two-atom system of uncharged Cr and Ir in free space, lowest electronic state found | scalar-relativistic r²SCAN | highest occupied orbital energy (0.7 Å apart): -4.43 eV | highest occupied orbital energy (0.8 Å apart): -4.22 eV | highest occupied orbital energy (0.9 Å apart): -4.23 eV | highest occupied orbital energy (1 Å apart): -4.22 eV | highest occupied orbital energy (1.1 Å apart): -3.38 eV | highest occupied orbital energy (1.2 Å apart): -3.49 eV
an isolated pair of neutral Ne and S atoms, lowest electronic state found | scalar-relativistic r²SCAN | highest occupied orbital energy (1.4 Å apart): -5.63 eV | highest occupied orbital energy (1.5 Å apart): -5.81 eV | highest occupied orbital energy (1.6 Å apart): -5.97 eV | highest occupied orbital energy (1.8 Å apart): -5.84 eV | highest occupied orbital energy (2 Å apart): -6.01 eV | highest occupied orbital energy (2.2 Å apart): -6.15 eV
two-atom system of uncharged Sr and Ba in free space, lowest electronic state found | scalar-relativistic r²SCAN | highest occupied orbital energy (0.35 Å apart): -3.90 eV | highest occupied orbital energy (0.4 Å apart): -4.33 eV | highest occupied orbital energy (0.45 Å apart): -4.20 eV | highest occupied orbital energy (0.5 Å apart): -4.73 eV | highest occupied orbital energy (0.6 Å apart): -3.89 eV | highest occupied orbital energy (0.7 Å apart): -2.73 eV
two-atom system of uncharged Ag and Te in free space, lowest electronic state found | scalar-relativistic r²SCAN | highest occupied orbital energy (2.4 Å apart): -5.01 eV
two-atom system of uncharged Ni and Hg in free space, lowest electronic state found | scalar-relativistic r²SCAN | highest occupied orbital energy (1.4 Å apart): -4.20 eV | highest occupied orbital energy (1.5 Å apart): -4.14 eV | highest occupied orbital energy (1.6 Å apart): -4.01 eV | highest occupied orbital energy (1.8 Å apart): -3.77 eV | highest occupied orbital energy (2 Å apart): -4.41 eV | highest occupied orbital energy (2.2 Å apart): -4.31 eV
two-atom system of uncharged F and Fe in free space, lowest electronic state found | scalar-relativistic r²SCAN | highest occupied orbital energy (1.5 Å apart): -4.79 eV
two-atom system of uncharged K and Tc in free space, lowest electronic state found | scalar-relativistic r²SCAN | highest occupied orbital energy (1.2 Å apart): -4.50 eV | highest occupied orbital energy (1.3 Å apart): -4.07 eV | highest occupied orbital energy (1.4 Å apart): -3.85 eV | highest occupied orbital energy (1.5 Å apart): -4.07 eV | highest occupied orbital energy (1.6 Å apart): -3.88 eV | highest occupied orbital energy (1.8 Å apart): -3.35 eV
two-atom system of uncharged O and V in free space, lowest electronic state found | scalar-relativistic r²SCAN | highest occupied orbital energy (0.4 Å apart): -3.12 eV | highest occupied orbital energy (0.45 Å apart): -3.15 eV | highest occupied orbital energy (0.5 Å apart): -3.16 eV | highest occupied orbital energy (0.6 Å apart): -3.08 eV | highest occupied orbital energy (0.7 Å apart): -2.94 eV | highest occupied orbital energy (0.8 Å apart): -2.99 eV
two-atom system of uncharged C and Al in free space, lowest electronic state found | scalar-relativistic r²SCAN | highest occupied orbital energy (1.3 Å apart): -5.78 eV | highest occupied orbital energy (1.4 Å apart): -5.40 eV | highest occupied orbital energy (1.5 Å apart): -5.13 eV | highest occupied orbital energy (1.6 Å apart): -5.41 eV
two-atom system of uncharged F and Sc in free space, lowest electronic state found | scalar-relativistic r²SCAN | highest occupied orbital energy (0.9 Å apart): -2.29 eV | highest occupied orbital energy (1 Å apart): -1.93 eV | highest occupied orbital energy (1.1 Å apart): -3.55 eV | highest occupied orbital energy (1.2 Å apart): -3.66 eV | highest occupied orbital energy (1.3 Å apart): -3.80 eV | highest occupied orbital energy (1.4 Å apart): -3.93 eV
an isolated pair of neutral Ag and Re atoms, lowest electronic state found | scalar-relativistic r²SCAN | highest occupied orbital energy (1.5 Å apart): -4.61 eV | highest occupied orbital energy (1.6 Å apart): -4.22 eV | highest occupied orbital energy (1.8 Å apart): -3.77 eV | highest occupied orbital energy (2 Å apart): -4.03 eV | highest occupied orbital energy (2.2 Å apart): -4.11 eV | highest occupied orbital energy (2.4 Å apart): -4.13 eV
two-atom system of uncharged C and Mg in free space, lowest electronic state found | scalar-relativistic r²SCAN | highest occupied orbital energy (0.3 Å apart): -5.63 eV | highest occupied orbital energy (0.35 Å apart): -5.39 eV | highest occupied orbital energy (0.4 Å apart): -4.88 eV | highest occupied orbital energy (0.45 Å apart): -4.85 eV | highest occupied orbital energy (0.5 Å apart): -4.92 eV | highest occupied orbital energy (0.6 Å apart): -5.44 eV
two-atom system of uncharged Lu and Hf in free space, lowest electronic state found | scalar-relativistic r²SCAN | highest occupied orbital energy (0.4 Å apart): -2.64 eV | highest occupied orbital energy (0.45 Å apart): -2.66 eV | highest occupied orbital energy (0.5 Å apart): -4.24 eV | highest occupied orbital energy (0.6 Å apart): -5.32 eV | highest occupied orbital energy (0.7 Å apart): -5.02 eV | highest occupied orbital energy (0.8 Å apart): -5.21 eV
an isolated pair of neutral Al and Hg atoms, lowest electronic state found | scalar-relativistic r²SCAN | highest occupied orbital energy (0.6 Å apart): -6.81 eV | highest occupied orbital energy (0.7 Å apart): -6.64 eV | highest occupied orbital energy (0.8 Å apart): -5.87 eV | highest occupied orbital energy (0.9 Å apart): -5.33 eV | highest occupied orbital energy (1 Å apart): -5.82 eV | highest occupied orbital energy (1.1 Å apart): -5.32 eV
two-atom system of uncharged Be and Au in free space, lowest electronic state found | scalar-relativistic r²SCAN | highest occupied orbital energy (1.6 Å apart): -4.55 eV | highest occupied orbital energy (1.8 Å apart): -4.76 eV
an isolated pair of neutral Mg and Ar atoms, lowest electronic state found | scalar-relativistic r²SCAN | highest occupied orbital energy (0.4 Å apart): -6.19 eV | highest occupied orbital energy (0.45 Å apart): -3.96 eV | highest occupied orbital energy (0.5 Å apart): -4.90 eV | highest occupied orbital energy (0.6 Å apart): -3.25 eV | highest occupied orbital energy (0.7 Å apart): -3.83 eV | highest occupied orbital energy (0.8 Å apart): -3.57 eV
two-atom system of uncharged Ni and Pd in free space, lowest electronic state found | scalar-relativistic r²SCAN | highest occupied orbital energy (1.3 Å apart): -3.75 eV | highest occupied orbital energy (1.4 Å apart): -3.85 eV | highest occupied orbital energy (1.5 Å apart): -3.96 eV | highest occupied orbital energy (1.6 Å apart): -4.17 eV | highest occupied orbital energy (1.8 Å apart): -4.76 eV | highest occupied orbital energy (2 Å apart): -4.94 eV
two-atom system of uncharged B and P in free space, lowest electronic state found | scalar-relativistic r²SCAN | highest occupied orbital energy (1.3 Å apart): -7.30 eV | highest occupied orbital energy (1.4 Å apart): -6.99 eV | highest occupied orbital energy (1.5 Å apart): -6.68 eV
two-atom system of uncharged Ru and I in free space, lowest electronic state found | scalar-relativistic r²SCAN | highest occupied orbital energy (1.4 Å apart): -4.77 eV | highest occupied orbital energy (1.5 Å apart): -4.67 eV | highest occupied orbital energy (1.6 Å apart): -5.27 eV | highest occupied orbital energy (1.8 Å apart): -5.04 eV | highest occupied orbital energy (2 Å apart): -4.84 eV | highest occupied orbital energy (2.2 Å apart): -4.76 eV
two-atom system of uncharged Ag and I in free space, lowest electronic state found | scalar-relativistic r²SCAN | highest occupied orbital energy (2.4 Å apart): -6.08 eV
two-atom system of uncharged Br and Ba in free space, lowest electronic state found | scalar-relativistic r²SCAN | highest occupied orbital energy (2.2 Å apart): -2.80 eV | highest occupied orbital energy (2.4 Å apart): -2.93 eV
two-atom system of uncharged Y and Zr in free space, lowest electronic state found | scalar-relativistic r²SCAN | highest occupied orbital energy (2.2 Å apart): -3.20 eV | highest occupied orbital energy (2.4 Å apart): -3.04 eV
two-atom system of uncharged Zn and Sb in free space, lowest electronic state found | scalar-relativistic r²SCAN | highest occupied orbital energy (1.3 Å apart): -5.88 eV | highest occupied orbital energy (1.4 Å apart): -5.64 eV | highest occupied orbital energy (1.5 Å apart): -5.44 eV | highest occupied orbital energy (1.6 Å apart): -5.27 eV | highest occupied orbital energy (1.8 Å apart): -4.98 eV | highest occupied orbital energy (2 Å apart): -4.74 eV
two-atom system of uncharged He and Nb in free space, lowest electronic state found | scalar-relativistic r²SCAN | highest occupied orbital energy (2.2 Å apart): -3.52 eV